Simulation summary

crystal & system & method & remark & O 1s binding energy shift without final-state effects, relative to the O average in the defect-free film [eV] & initial-state contribution to the O 1s binding energy shift, referenced to the same atom with no defect present [eV] \\
\hline
low-density a-InGaZnO$_{4}$ model with ρ = 5.24 g·cm⁻³ & O atom (neighbours Zn at 1.92 Å (which has 3 O), In at 2.14 Å (5 O), Zn at 2.25 Å (4 O), In at 2.37 Å (3 O); 2.11 Å from the defect) at an O vacancy holding one H (charge -1; as H on metal; the missing O was bonded to 1 In, 1 Ga and 1 Zn; nearest metals Zn at 1.6 Å, Ga at 2.1 Å, In at 2.7 Å, In at 3.6 Å and In at 3.7 Å) & r²SCAN & not checked against measurements; a learned potential made the glass; metals trap two of the electrons, and in HSE06 such forms are almost never as stable as charge +1; includes a lasting rearrangement of the glass; without the cell's charged background, about 0.2 eV higher per unit of positive charge; with the core hole its sign may differ & 0.40 & 0.68 \\